Computed values

[hybrid DFT (HSE06)] K2SnTe3 [Cmcm]: calculated band gap = 0.00 eV
[hybrid DFT (HSE06)] Sr3Ir2O8 [P-6]: calculated band gap = 2.29 eV
[hybrid DFT (HSE06)] LaZnPO [R-3m]: calculated band gap = 1.99 eV [observed: LaZnPO (P4/nmm): band gap = 1.5 eV (approximate)]
[DFT (r2SCAN)] Sc4SiB4S [P-6m2]: calculated band gap = 0.00 eV
[r2SCANh] Cs2Hf3Ge3TeO16 [Cm]: calculated band gap = 5.30 eV
[HSE06 with spin-orbit coupling] MgCdZn2P4 [P21]: calculated band gap = 1.36 eV
[r2SCANh] LiGaAl3P3S2 [Cmc21]: calculated band gap = 2.96 eV
[hybrid DFT (HSE06)] Ag2Se [I4132]: calculated band gap = 0.57 eV [observed: Ag2Se (phase not stated): band gap = 0.15 eV (298 K, direct)]
[DD-RSH-CAM with spin-orbit coupling] ZnO [F-43m]: calculated band gap = 3.72 eV [observed: band gap = 3.27 eV (zinc blende)]
[hybrid DFT (HSE06)] LiSc3Se4 [R-3m]: calculated band gap = 0.00 eV
[hybrid DFT (HSE06)] BaLaSbTe [R3m]: calculated band gap = 0.90 eV
[hybrid DFT (HSE06)] Si5As2 [C2/m]: calculated band gap = 0.92 eV
[hybrid DFT (HSE06)] half-Heusler LiInSi: calculated band gap = 0.60 eV
[r2SCAN+rVV10] Hf3Nb3Sb2 [R32]: calculated band gap = 0.00 eV
[DD-r2SCANH with spin-orbit coupling] Al2GeO5 [Imm2]: calculated band gap = 7.06 eV
[hybrid DFT (HSE06)] KNbO2 [P-6m2]: calculated band gap = 1.81 eV